At the MS-PBEl level, Au3Ag4 (space group Immm) shows a density of states within about 0.2 eV of the Fermi level of 0.265 states/eV per atom.

According to PBEsol+SOC, RuNi3 (space group Pm-3m) (using the RuPd3 cell parameters) has a magnetic moment of 1.09 μB per atom.